LiScIrAs (F-43m)
functional: DFT-LDA
net moment: 0.0 μB/atom

CuHgSCl (Pmma)
functional: r²SCAN+D4
density-of-states mass of the electrons: 0.40 mₑ
electrons' least distance to the next band, among the states near their edge: 0.73 eV
electron mass in the lightest direction: 0.31 mₑ
electron mass in the heaviest direction: 0.66 mₑ
electrons' distance to the next band at their edge: 0.87 eV
density-of-states mass of the holes: 3.57 mₑ

Y2(CN2)3 (C2/m)
functional: r²SCAN+D4
static permittivity: 10

MoNbB4 (P6/mmm, No. 191)
functional: r²SCAN
plasmonic quality −ε1/ε2 at 633 nm: 0.94
reflectance at 633 nm: 74 %
transmittance of daylight through a film 10 nm thick: 19 %

CdTl2SiTe4 (I-42m, No. 121)
functional: r²SCAN, of the electrons alone, at long wavelengths
birefringence: 0.065
refractive index: 3.258

K2Na2B3N3 (P321)
functional: r²SCAN
volume: 30 Å³/atom

In2AcLa5 (I4/mmm, No. 139)
functional: r²SCAN
logarithmic mean energy of the phonons that couple in r2SCAN: 6.0 meV
London penetration depth without defects in r2SCAN: 101 nm
coherence length without defects in r2SCAN: 6 nm
spread of the superconducting gap over the Fermi surface in r2SCAN: 18 %
product of λ and the phonons' mean square energy in r2SCAN: 123 meV²

ThPbTe (I4/mmm, No. 139)
functional: r²SCAN
resistivity at 300 K of a square wire 8 nm wide in r2SCAN: 31.5 μΩ cm

Re2NaO6 (Fm-3m, No. 225)
functional: isotropic Eliashberg theory in r²SCAN
superconducting temperature by isotropic Eliashberg theory in r2SCAN: 0.0 K

ThKP3O10 (P2_12_12_1, No. 19)
functional: r²SCAN
remark: without LO-TO splitting
top optical phonon: 1262 cm-1

BaNi2P2 (I4/mmm)
functional: r²SCAN+rVV10
width of the hyperbolic range of photon energy: 0.00 eV
chroma C*: 7
lightness L*: 63
redness a*: 7
yellowness b*: -1
least plasma energy over polarisations: 3.32 eV

ordered Sr0.5Ca0.5Tl8 (P4/mmm, No. 123)
functional: r²SCAN
energy of formation: -0.1 eV/atom

TaCuO3 (R-3c, No. 167)
functional: r²SCAN
energy of formation: -2.2 eV/atom

BeCuSi (F-43m, No. 216)
functional: r²SCAN
phonon-limited resistivity at 300 K along the best direction in r2SCAN: 8.38 μΩ cm
ratio of the highest to the lowest resistivity by direction in r2SCAN: 1
phonon-limited resistivity at 77 K by Ziman's formula in r2SCAN: 0.96 μΩ cm
rise of the phonon-limited resistivity with temperature at 300 K: 0.405 % per K
Drude lifetime of the electrons at 300 K in r2SCAN: 7.8 fs
plasma energy in r2SCAN: 8.64 eV

ZnTe2O5 (Pbcn)
functional: r²SCAN with independent particles and HSE06's gap, at 589 nm
birefringence at 589 nm, if that lies below the direct gap: 0.080
refractive index at 589 nm, if that lies below the direct gap: 2.21

KBr2Cl (Pnma, No. 62)
functional: r²SCAN+rVV10
energy of formation: -1.1 eV/atom

Ba2PbZrO6 (R-3)
functional: HSE
calculated band gap: 3.8 eV

Na2Cd3O4 (Cm)
functional: HSE
calculated band gap: 1.6 eV

TlNiNb (F-43m, No. 216)
functional: HSE06 with spin-orbit coupling
band gap by HSE06 with spin-orbit coupling: 0.17 eV
inversion energy by HSE06 (negative if inverted): -0.17 eV
topological band gap by HSE06: 0.17 eV

CuAu-ordered AlCuSe2 (P-4m2, No. 115), temperature: 300, carriers: holes, doping: 19
functional: r²SCAN
mobility of holes at 300 K by AMSET along the second-best axis: 47 cm²/(V s)
share of polar phonons in the pure crystal's scattering of holes at 300 K: 94 %
mobility with 10¹⁹ holes per cm³ at 300 K by AMSET: 29 cm²/(V s)
conductivity with 10¹⁹ holes per cm³ at 300 K by AMSET: 47 S/cm
holes' deformation potential: 1.3 eV
electronic permittivity, as AMSET was given it: 6.9

Ga3Zn2Sc (P4mm, No. 99)
functional: r²SCAN
width of the hyperbolic range of photon energy: 0.00 eV
chroma C*: 3
lightness L*: 89
redness a*: -1
yellowness b*: 3
least plasma energy over polarisations: 3.86 eV

PbCd2K2As (P4mm, No. 99)
functional: r²SCAN
calculated band gap: 0.0 eV

NbTiZrAs (Cmcm, No. 63)
functional: r²SCAN
energy of formation: -0.8 eV/atom

alpha-SnS (Pnma, No. 62)
functional: r²SCAN+rVV10
lowest optical vibration at Γ: 51 cm⁻¹
highest vibration at Γ, with the longitudinal shift: 285 cm⁻¹

AuPtTh (P-6m2, No. 187)
functional: GGA-PBE
volume: 23 Å³/atom

NaZn4Al (P-6m2)
functional: r²SCAN
volume: 17 Å³/atom

LiNa2F3 (P-3m1, No. 164)
functional: GGA-PBEsol
static permittivity: 10

Sr2ZnAs2 (Pmmn)
functional: a calculation of effective masses (r²SCAN on HSE06's structure, without spin-orbit coupling)
hole mass in the lightest direction: 0.11 mₑ
hole mass in the heaviest direction: 1.41 mₑ
holes' distance to the next band at their edge: 0.43 eV
electrons' least distance to the next band, among the states near their edge: 0.50 eV
holes' least distance to the next band, among the states near their edge: 0.36 eV
mean mass of the heavier carrier in r2SCAN: 0.29 mₑ

D03-ordered AlFe3
functional: r²SCAN
largest atomic moment: 2.64 μB
magnetisation: 1.79 T
size of the spin polarisation at Fermi level: 71 %
lead of parallel spins over the best other order: 121 meV per magnetic atom
lab value: ordered moment = 1.46 μB (D03, for Fe, 298 K, A site, neutron diffraction), saturation magnetisation = 1.4 T

Sn2MgCaO6 (R3, No. 146), carriers: electrons
functional: a model fitted to full electron-phonon transport (PBEsol, on bands fitted to HSE06's)
best power factor with electrons, as a mean over directions, by a model fitted to full matrix elements: 4.2 μW/(cm K²)

Ti2NH (P21/m)
functional: GGA-PBEsol
volume: 9 Å³/atom

CuS (P-3m1)
functional: r²SCAN+rVV10
net moment: 0.0 μB/atom